| crystal | case | theory | remark | reactant-state energy relative to the separated neutral dangling bond, H2 gas molecule and hole at the top of the Si0.5Ge0.5 valence band [eV] | E(TS) − E(neutral DB) − E(H2, gas) − E(hole at Si0.5Ge0.5 VBM) [eV] | energy of the final state with respect to the bare neutral dangling bond, a free H2 molecule and a hole at the Si0.5Ge0.5 valence band maximum [eV] |
|---|---|---|---|---|---|---|
| near-interface Ge dangling bond with two Si and one Ge back-bonds at SiO2 on strain-relaxed Si0.5Ge0.5(001) | 1.4 Å into the Si0.5Ge0.5 from interface 1, total charge +1, reaction: Ge-H + H in a bond of the channel → bare Ge + H2 | r2SCAN meta-GGA | one path at one site in one model; the same calculation in HSE06 missed its lab check | 0.45 | 1.21 | 0.35 |